{"compound": "TiMn4BeGa2", "space_group": "No. 160", "method": "r2SCAN meta-GGA", "site magnetic moment (max.) [μ_B]": 3.56, "magnetization [T]": 0.54, "Fermi-level spin polarization magnitude [%]": 18, "FM stabilisation energy against the most favourable competing order [meV per magnetic atom]": -165}